r2SCAN meta-GGA predicts that Sc2Zr3Ge5 (scandium zirconium germanide) (Cmcm, orthorhombic) has a volume per atom of 18.9 A^3/atom.